Calculated properties

At the r²SCAN level, Bi15NiTi15SbO56 (space group C2) shows a magnetization M of 0.00 μB/atom.

According to r²SCAN, Ru4Zn2Si3 (space group P4/mmm) (remark: the magnetic order is undecided) has a magnetization M of 0.02 μB/atom.

According to r2SCAN+U, WBO4 (space group I41/amd) has a magnetization M of 0.00 μB/atom.

At the r²SCAN level, Zr8Pb3C7 (space group P-6m2) shows a magnetization M of 0.00 μB/atom.

According to r2SCAN+rVV10, Ca3CdO4 (space group Cmmm) has a magnetization M of 0.00 μB/atom.

At the LAK level, LiMg8Zn8Si16P31 (space group P1) shows a magnetization M of 0.00 μB/atom.

According to r2SCAN+rVV10, Ba2NdN2 (space group P-3m1) (remark: 4f moments left out) has a magnetization M of 0.00 μB/atom.

At the r2SCAN+rVV10 level, KTa30W4Sb4 (space group P4/mmm) shows a magnetization M of 0.00 μB/atom.

At the HSE06 level, Sr4Ti2SnO10 (space group Cmce) shows a magnetization M of 0.00 μB/atom.

At the HSEsol level, Cs7NaPt4Br8Cl16 (space group Cmm2) shows a magnetization M of 0.00 μB/atom.

At the r2SCANh level, Li2Mo3Se4 (space group P1) shows a magnetization M of 0.00 μB/atom.

According to r²SCAN, NbMoCo2Si2 (space group Pmn21) (remark: the magnetic order is undecided) has a magnetization M of 0.09 μB/atom.

According to r2SCAN+rVV10, YB3O6 (space group C2/c) has a magnetization M of 0.00 μB/atom.

At the r2SCAN+rVV10 level, Rb6Bi7Te14 (space group P-3m1) (remark: the magnetic order is undecided) shows a magnetization M of 0.02 μB/atom.

According to r2SCAN+rVV10, Pt2BiSb (space group Pmma) has a magnetization M of 0.00 μB/atom.

At the r²SCAN level, LaAuAl3 (space group I4mm) shows a magnetization M of 0.00 μB/atom.

According to r²SCAN, Bi23IrO36 (space group P1) has a magnetization M of 0.00 μB/atom.

At the HSE06 level, KNaGa2O4 (space group Pc) shows a magnetization M of 0.00 μB/atom.

According to r²SCAN, D019 yttrium trialuminide has a magnetization M of 0.00 μB/atom.

At the r²SCAN level, Ni3In2Si2 (space group P21/m) shows a magnetization M of 0.00 μB/atom.

At the r2SCAN+rVV10 level, Cs3Al2H3F6 (space group P63/mmc) shows a magnetization M of 0.00 μB/atom.

At the HSE06 level, yttrium oxytelluride (Y2O2Te) (space group I4/mmm) shows a magnetization M of 0.00 μB/atom.

According to HSE06, CuGaSnSeS3 (space group C2/m) has a magnetization M of 0.00 μB/atom.

According to r²SCAN, SnNb3O6 (space group P63) has a magnetization M of 0.00 μB/atom.

According to r²SCAN, LiRh2Al (space group Fm-3m) has a magnetization M of 0.00 μB/atom.

According to r2SCAN+rVV10, Ga4AlN5 (space group I-4m2) has a magnetization M of 0.00 μB/atom.

According to r²SCAN, Fe2VSi (space group Ama2) has a magnetization M of 0.92 μB/atom.

According to r2SCAN+D4, antimony (Sb) (space group Pm-3m) has a magnetization M of 0.00 μB/atom.

At the HSE06+D3 level, B2SeS (space group Cm) shows a magnetization M of 0.00 μB/atom.

According to r2SCAN+rVV10, O3-NaScO2 has a magnetization M of 0.00 μB/atom.

At the r²SCAN level, Ta3B2 (space group P4/mbm) shows a magnetization M of 0.00 μB/atom.

According to r²SCAN, KTcO3 (space group Pm-3m) has a magnetization M of 0.00 μB/atom.